Simulation summary

HSE06 run on cubic Li3GaN2 (lithium gallium nitride) in #206, -3% biaxial strain in (110), no Poisson relaxation finished: theoretical band gap = 3.7 eV; vs experiment: unstrained Li3GaN2 (Ia-3): optical gap = 4.15 eV (optical absorbance)
PBEsol run on SrCd6ZnAg3 in Amm2, at 4 GPa finished: density of states within about 0.4 eV of the Fermi level = 0.386 states/eV per atom